DFT results

With DFT (r2SCAN), we obtain for Ga substituting for Si (site 2 of 5) in GeSi5 in No. 187 (site fraction 1/40) a substitutional energy of 0.31 eV.

With hybrid DFT (HSE06), we obtain for Ir substituting for Si in CaF2-type NiSi2 (site fraction 1/16) (remark: doubtful: it includes the strain energy of another functional's geometry) a substitutional energy of -0.15 eV.

Calculations on Ir substituting for Pt (next to 6 Pt and 6 Rh) in Rh5Pt7 in No. 12 (site fraction 1/21) with OFR2 (remark: doubtful: it includes the strain energy of another functional's geometry) yield a substitutional energy of 0.06 eV.

Calculations on Al substituting for Cd (site 2 of 3) in Cd3Zn3Se5Te in No. 8 (site fraction 1/9) with DFT-PBEsol (remark: doubtful) yield a substitutional energy of 0.48 eV.

Calculations on Ru substituting for Ir in IrO2 in P42/mnm (1 in 8) with rSCAN (remark: doubtful: it includes the strain energy of another functional's geometry) yield a substitutional energy of -0.85 eV.

With SevenNet-l3i5 (machine-learned potential), we obtain for As substituting for P in wurtzite InP (site fraction 1/18) a substitutional energy of -0.11 eV.

Calculations on Sn substituting for In (next to 3 Ag, 12 Cu and 1 In) in AgCu8In3 in No. 156 (site fraction 1/9) with DFT-PBEsol yield a substitutional energy of 0.05 eV.

Calculations on I substituting for Te (next to 2 Hg and 2 Mg) in MgHg2Te3 in No. 8 (site fraction 1/18) with hybrid DFT (HSE06) (remark: doubtful: it includes the strain energy of another functional's geometry) yield a substitutional energy of 0.65 eV.

With SOGGA, we obtain for H substituting for O (site 2 of 3) in CaSeO3 in No. 14 (site fraction 1/24) (remark: doubtful: it includes the strain energy of another functional's geometry) a substitutional energy of 4.33 eV.

Calculations on Sc substituting for Ti in 1T-TiTe2 (site fraction 1/9) with vdW-DF-cx (remark: doubtful: it includes the strain energy of another functional's geometry) yield a substitutional energy of -0.89 eV.

Calculations on P substituting for N (site 2 of 4) in YScN2 in P2/m (1 in 12) with DFT (r2SCAN) yield a substitutional energy of 2.44 eV.

With PET-OMat-S (machine-learned potential), we obtain for Rh substituting for Ru in rutile-type RuO2 (site fraction 1/8) a substitutional energy of 0.47 eV.

With PET-OMat-S (machine-learned potential), we obtain for Cd substituting for Ir in Ba2IrO4 in No. 139 (site fraction 1/5) a substitutional energy of -1.55 eV.

With DFT (r2SCAN), we obtain for N substituting for O in Al2CO in No. 122 (site fraction 1/8) a substitutional energy of 4.00 eV.

Calculations on Sb substituting for P (next to 2 Hf and 4 Zr) in HfZr3P4 in Pm-3m (1 in 16) with DFT (r2SCAN) yield a substitutional energy of 2.15 eV.

With PET-OMAD-S (machine-learned potential), we obtain for Cl substituting for S (6-fold site) in Ta3S4 in No. 176 (site fraction 1/16) a substitutional energy of 1.73 eV.

With DFT-PBEsol, we obtain for Sr substituting for K in KNbO3 in No. 38 (site fraction 1/6) a substitutional energy of -2.46 eV.

With r2SCAN+D3(BJ)-ATM, we obtain for As substituting for N in ScZrN2 in R-3m (1 in 14) a substitutional energy of 4.60 eV.

With DFT (LDA), we obtain for F substituting for O (2-fold site) in PdHgRh2O6 in No. 65 (site fraction 1/18) (remark: doubtful: it includes the strain energy of another functional's geometry) a substitutional energy of -1.09 eV.

Calculations on Cd substituting for Cu in anti-ReO3 Cu3N (site fraction 1/24) with DFT (r2SCAN) (remark: doubtful) yield a substitutional energy of 0.39 eV.

With hybrid DFT (HSE06), we obtain for Hf substituting for Ca (16-fold site) in Ca3Au2Ga7 in No. 12 (site fraction 1/9) a substitutional energy of 0.67 eV.

With PET-OMat-S (machine-learned potential), we obtain for S substituting for As (site 2 of 3) in Ga7P4As3 in Cm (1 in 9) a substitutional energy of -0.21 eV.

Calculations on Hg substituting for Ga (next to 4 As) in In2Ga2As3Sb in No. 25 (site fraction 1/8) with DFT-PBEsol yield a substitutional energy of 0.88 eV.

With DFT-PBEsol, we obtain for Ga substituting for Si in Ag3SiF7 in No. 8 (site fraction 1/4) a substitutional energy of 4.10 eV.

With N12, we obtain for Ag substituting for Ni in Ti2Pt2NiCuAl2 in P-4m2 (1 in 4) a substitutional energy of 1.04 eV.

Calculations on As substituting for Si in La2Ni2GeSi in No. 99 (site fraction 1/4) with hybrid DFT (HSE06) yield a substitutional energy of -1.08 eV.

With r2SCAN+SOC, we obtain for Te substituting for P in Mg2Sn2PAs3 in No. 5 (site fraction 1/4) (remark: doubtful: it includes the strain energy of another functional's geometry) a substitutional energy of 0.70 eV.

Calculations on Sb substituting for Se (site 2 of 2) in Pb2SeTe in No. 10 (site fraction 1/6) with MS0 (remark: doubtful: it includes the strain energy of another functional's geometry) yield a substitutional energy of 1.50 eV.

With DFT-PBEsol, we obtain for Ni substituting for Pd (4-fold site) in Pd2Si in No. 157 (site fraction 1/18) a substitutional energy of 0.27 eV.

With optB88-vdW, we obtain for Na substituting for Li in LiO8 in No. 2 (site fraction 1/4) (remark: doubtful: it includes the strain energy of another functional's geometry) a substitutional energy of 0.42 eV.

Calculations on As substituting for Sb in ZrPd2Sb in No. 194 (site fraction 1/8) with DFT-PBEsol yield a substitutional energy of 0.23 eV.

Calculations on Cl substituting for F in Cs2RbGaF6 in No. 225 (site fraction 1/18) with SevenNet-l3i5+D3(BJ) (machine-learned potential) yield a substitutional energy of 2.16 eV.